formula & space group & case & functional & remark & result \\
\hline
ordered Sb2S1.5Se0.5Te & - & atomically thin sheet, +4% uniaxial strain along the shortest lattice vector, other dimensions fixed & HSE06 & - & theoretical smallest direct gap 1.317 eV \\
orthorhombic Tl2Ag2SnS4 & #72 & - & PBE & - & mean electron mass 0.40 m_e \\
orthorhombic TiVO4 & #30 & under biaxial strain of -3.6% in the (100) plane & PBEsol & - & net moment 0.2 μB/atom \\
orthorhombic Ba2SnS4 & #40 & - & PET-MAD-S 1.6 (machine-learned potential) & without LO-TO splitting & top optical phonon 344 cm-1 \\
trigonal WMoPt3Al7 & #149 & - & PBE & - & density of states within about 0.4 eV of the Fermi level 0.443 states/eV per atom \\
rhombohedral ordered GaP0.5Sb0.5 & #160 & fixed Ga2PAs cell & LDA & doubtful & density of states within about 0.2 eV of the Fermi level 0.035 states/eV per atom \\
cubic VSi3 & #223 & - & r²SCAN & doubtful: it includes the strain energy of another functional's geometry & energy of formation 0.1 eV/atom \\
VTe2 & - & atomically thin sheet, fixed TaTe2 cell & MACE-MPA-0 (machine-learned potential) & without LO-TO splitting & top optical phonon 227 cm-1 \\
orthorhombic ZnPbZr2S6 & #25 & - & HSE06@PBE & - & theoretical smallest direct gap 2.842 eV \\
tetragonal ordered PbZr0.5Ti0.5O3 & #99 & - & vdW-DF-cx & - & theoretical band gap 2.5 eV \\
tetragonal SnSi6C7 & #119 & under biaxial strain of -2% in the (001) plane & PBE & - & energy relative to the unstrained cell 11.45 meV/atom; mean in-plane stress, positive in tension -8.319 GPa \\
trigonal ordered Hf0.5Zr1.5RuN3 & #164 & - & PBEsol & - & energy of formation -0.9 eV/atom \\